Calculations on monoclinic Cl4 K1 Li1 Sr1 (P2₁/m) with r2SCAN+rVV10 yield a theoretical least direct gap of 5.74 eV. Calculations on monoclinic Co1 Ni1 Pd1 (C2/m) with r2SCAN meta-GGA yield a states at the Fermi level of 0.77 per eV per atom.